Simulation summary

## Mo monomer on a monolayer of Rh strained pseudomorphically to Ir(111)
RPBE results
remark: the same calculation in r2SCAN+rVV10 missed its lab check on metal adatoms; the added element's arrangement is assumed
atomic adsorption energy with respect to the isolated atom (negative means binding): -4.176 eV

## Cu monomer on W(110)
DFT (PBEsol) results
remark: the same calculation in r2SCAN+rVV10 missed its lab check on metal adatoms
atomic adsorption energy with respect to the isolated atom (negative means binding): -3.890 eV

## Pt monomer on Ta(110)
RPBE results
remark: the same calculation in r2SCAN+rVV10 missed its lab check on metal adatoms
atomic adsorption energy with respect to the isolated atom (negative means binding): -6.546 eV

## Mo monomer on Cu(100) with a quarter of the first-layer atoms replaced by Mg
RPBE results
remark: the same calculation in r2SCAN+rVV10 missed its lab check on metal adatoms; the adatom is metastable, as it's lower once it enters or rearranges the surface; the added element's arrangement is assumed
atomic adsorption energy with respect to the isolated atom (negative means binding): -2.115 eV